barium zirconium ruthenium oxide (Ba2ZrRuO6) (Fm-3m, No. 225) / r2SCAN / B/G ratio 1.90 / speed of longitudinal sound waves 6.59 km/s / transverse elastic wave velocity vt 3.67 km/s / average speed of sound 4.08 km/s / TD 507 K / minimal lattice thermal conductivity (k_min) 1.3 W/m·K